First-principles data

We ran RPBE ΔSCF on r2SCAN+rVV10 geometries on a surface Co atom (bonded to 9 Co, and to O of the adsorbate; 0.2 Å above the adsorbate-free surface's top heavy atom; one of 6 alike) beside reacted MeSO3H (split into CH3O2S (on Co) and OH (on Co)) on clean (0001) surface of cobalt (adsorbate coverage of 1.19 per nm²) (remark: its lab check passed, but had no case like this; other products may be lower; about the mean of a spin-split line) and found that its core-level Co 2p3/2 binding-energy shift (relative to the substrate's own line) is -0.19 eV.
We ran LAK on r2SCAN geometries on an O atom (bonded to 1 Ga and 2 Zn; to 1 In and 2 Zn without the defect; 2.41 Å from the defect) at an O vacancy (charge +2; the missing O was bonded to 2 Ga and 1 Zn; nearest metals Ga at 1.8 Å, Ga at 2.0 Å, Zn at 2.3 Å, Zn at 3.0 Å and Zn at 3.7 Å) in amorphous InGaZnO4 of low density (5.24 g/cm³) (remark: such values missed their lab check; a learned potential made the glass; includes a lasting rearrangement of the glass) and found that its quadrupole coupling C_Q of ¹⁷O is 4.19 MHz.
When an In atom (neighbours O at 2.05, 2.08, 2.16, 2.17 and 2.28 Å; nearest metal Zn at 3.07 Å; 2.37 Å from the defect) at interstitial H (charge +1; as a hydroxyl; nearest metals In at 2.4 Å, In at 2.7 Å, In at 2.8 Å, In at 2.9 Å and In at 3.3 Å) in amorphous In-Zn oxide (In:Zn = 2:1) is calculated with DFT-r2SCAN (remark: not checked against measurements; a learned potential made the glass; without the cell's charged background, about 0.2 eV higher per unit of positive charge; with the core hole its sign may differ), the initial-state In 1s binding-energy shift (relative to its element's mean in the defect-free film) is 0.22 eV and the initial-state In 1s binding-energy shift (relative to the same atom without the defect) is 0.48 eV.
We ran DFT-PBEsol on LiCo₆Ge₆ (space group P6/mmm, hexagonal) (geometry optimized at the r²SCAN level) and found that its ballistic conductance per area (across the (0001) plane) is 0.795 ×10¹⁵ S/m², its ballistic conductance per area (across the (10-10) plane) is 0.273 ×10¹⁵ S/m², its ballistic conductance per area (across the (11-20) plane) is 0.275 ×10¹⁵ S/m² and its ballistic conductance per area (across the (10-11) plane) is 0.483 ×10¹⁵ S/m².